DFT results

PET-OMat-S (machine-learned potential) predicts that Co₂LuY₃Mg₃ (space group Pm) has a G_VRH of 24.81 GPa, a Young's modulus E in the Hill approximation of 63.36 GPa, a Γ-point frequency of the computational cell's topmost phonon branch of 239.0 cm-1, a ΔE_mix vs. P2/m Mg₃Y₄Co₂ and P2/m Mg₃Lu₄Co₂ of -2.081 meV atom⁻¹, a polycrystalline Poisson's ratio ν (Hill average) of 0.277 and a polycrystalline P-wave velocity of 4.027 km/s. EAM (force field) predicts that Ni₅Fe₃ (space group R3m) has a G_VRH of 76.43 GPa, a Young's modulus E in the Hill approximation of 203.1 GPa, an elastic stiffness c11 of 288.5 GPa, an elastic stiffness c12 of 126.4 GPa, an elastic stiffness c13 of 123.7 GPa and an elastic stiffness c33 of 498.6 GPa. MACE-MPA-0 (machine-learned potential) predicts that La3IrO7 (space group Cmcm) has a G_VRH of 52.37 GPa, a Young's modulus E in the Hill approximation of 136.2 GPa, a polycrystalline Poisson's ratio ν (Hill average) of 0.301, a polycrystalline P-wave velocity of 4.985 km/s, an aggregate shear-wave velocity VS of 2.660 km/s and a θD from the mean sound velocity of 361.1 K. r2SCAN meta-GGA gives HfCa₆S₈ (space group Fm3̄m) a G_VRH of 37.86 GPa, a Young's modulus E in the Hill approximation of 92.51 GPa, an elastic stiffness c11 of 119.3 GPa, an elastic stiffness c12 of 23.41 GPa, an elastic stiffness c44 of 32.30 GPa and a polycrystalline Poisson's ratio ν (Hill average) of 0.222.